First-principles data

NaHgBi (Pnma), (101) face by r2SCAN+rVV10 (remark: perhaps lowered by a distortion) => surface energy per unit area 0.41 J/m2
BaHgSnTe₄ (Fdd2), (211) face by r2SCAN+rVV10 => surface energy per unit area 0.40 J/m2